ωB97X-D3(BJ) predicts that gaseous CrCpF (name: (cyclopentadienyl)fluorochromium) has a smallest chromium–carbon internuclear separation (central atom to ligand) of 2.276 angstrom, a maximum centre-to-ligand Cr–C distance of 2.326 angstrom, a Cr-F internuclear distance of 1.823 angstrom and a Cp–Cr–F bond angle of 156 degrees.